Computed values

Compound	System	Theory	Remark	Binding energy E$_{b}$ of the zirconium 3d5/2 level with respect to the vacuum level of the surface without adsorbates (calibrated to one measured line) [eV]
hydroxylated monoclinic ZrO2(001), with 7.5 bridging OH per nm²	surface Zr atom (bonded to 6 O, and to N of the adsorbate; 1.0 Å below the adsorbate-free surface's top heavy atom) beside the adsorbed product of the step O-H* + Zr(NMe2)4 → O-Zr(NMe2)3* + HNMe2, coverage 0.93 per nm²	HSE06 ΔSCF on r2SCAN+rVV10 geometries	its lab check passed, but had no case like this; its calibration, in a metal, may not carry over; the product may have lower forms; less sure for a transition metal in a compound	186.55